Simulation summary

Al2GaN3 (No. 164) was studied in PBEsol on HSE06 bands+SOC, where its spherically averaged electron mobility μn (300 K) equals 502.0 cm² V⁻¹ s⁻¹, its μe,ab (300 K) equals 486.0 cm² V⁻¹ s⁻¹ and its electron mobility (∥ c, 300 K) equals 533.9 cm² V⁻¹ s⁻¹. c-boron nitride (+0.5% biaxial strain in the (001) plane) was studied in PBEsol on HSE06 bands+SOC, where its spherically averaged electron mobility μn (300 K) equals 1104 cm² V⁻¹ s⁻¹, its mean electron mobility in the plane of strain at 300 K equals 1378 cm² V⁻¹ s⁻¹, its electron drift mobility at 300 K, perpendicular to the strain plane equals 554.7 cm² V⁻¹ s⁻¹, its isotropically averaged hole mobility (T = 300 K) equals 365.8 cm² V⁻¹ s⁻¹, its ⟨μh⟩ in the strained plane (300 K) equals 378.7 cm² V⁻¹ s⁻¹ and its hole mobility perpendicular to the strained plane at 300 K equals 339.9 cm² V⁻¹ s⁻¹. In the lab, unstrained BN (cubic, F-43m) shows an electron mobility of 200 cm²/(V s) (300 K) and a hole mobility of 500 cm²/(V s) (300 K). cubic sodium sulfide (+1% biaxial strain in the (001) plane) was studied in PBEsol on HSE06 bands+SOC, where its spherically averaged electron mobility μn (300 K) equals 81.65 cm² V⁻¹ s⁻¹, its mean electron mobility in the plane of strain at 300 K equals 81.59 cm² V⁻¹ s⁻¹ and its electron drift mobility at 300 K, perpendicular to the strain plane equals 81.77 cm² V⁻¹ s⁻¹. Within PBEsol on HSE06 bands+SOC, B3 zinc oxide (-2% biaxial strain in the (111) plane) is found to have a spherically averaged electron mobility μn (300 K) of 284.3 cm² V⁻¹ s⁻¹, a mean electron mobility in the plane of strain at 300 K of 271.1 cm² V⁻¹ s⁻¹ and an electron drift mobility at 300 K, perpendicular to the strain plane of 310.7 cm² V⁻¹ s⁻¹. When unstrained ZnO (zincite, P63mc) is measured, the electron mobility is 200 cm²/(V s) (lattice mobility).